Computed values

rhombohedral CaNS3 in #148 by PBE+D3(BJ) => formation energy -0.51 eV atom⁻¹
cubic Zr6PdZn in #200 by SevenNet-0 (machine-learned potential) (remark: without LO-TO splitting) => highest-frequency Γ mode without LO–TO splitting 164 1/cm
cubic Ag3CdNiSe4 in #215, non-spin-polarized by DFT-PBEsol => DOS near E_F (about ±0.4 eV) 0.768 states/eV per atom
tetragonal HfZrO4 (HZO) in #115, +1.6% axial strain along [110] at fixed cross-section by GW (G0W0@PBE) => calculated band gap 5.70 eV
cubic strontium stannate in #221 by GW (G0W0@PBE) => calculated band gap 2.52 eV; vs expt.: SrSnO3 (perovskite, Pnma): optical gap 4.06 eV
trigonal W2Mo2SeTe7 in #156, under biaxial strain of +2% in the (0001) plane, other dimensions fixed by rev-vdW-DF2 => calculated E_g (direct) 0.480 eV
monoclinic Ga3SbN4 in #8, with the lattice vectors of Ga3AlN4 by DFT-r2SCAN => directional harmonic mean hole mass ⟨1/m_h*⟩⁻¹ 0.982 m_0
LiAgBrI in R3m by MACE-MPA-0 (machine-learned potential) => wavenumber of the lowest-lying optical phonon at the Brillouin zone centre (negative if imaginary) 17.30 1/cm
trigonal Cd3SSeTe in #156 by DFT-PBE => formation energy -0.54 eV atom⁻¹
cotunnite hafnium oxide by SCAN => calculated band gap 3.85 eV; vs expt.: HfO2 (phase not stated): band gap 5.68 eV (approximate value)
cubic Fe3In in #221, with the lattice vectors of Pt3In by DFT-PBE => calculated band gap 0.00 eV
cubic Mo4Fe2C in #227 by DFT-PBE => largest on-site spin moment 1.670 Bohr magnetons
orthorhombic MnCo2Pd in #25, with the lattice vectors of MnCo2Ni by DFT (LDA) => magnetization M 0.93 μB/atom
wurtzite MgO in P63mc by DFT-PBEsol => calculated band gap 3.37 eV; vs expt.: MgO (rock-salt, Fm-3m): band gap 7.8 eV (approximate)
trigonal Zr2NbCN2 in #164, with the lattice vectors of Zr2VCN2 by DFT-PBE => calculated band gap 0.00 eV
rhombohedral AlInN2 in #166 by DFT-PBEsol (remark: doubtful) => directional harmonic mean hole mass ⟨1/m_h*⟩⁻¹ 0.699 m_0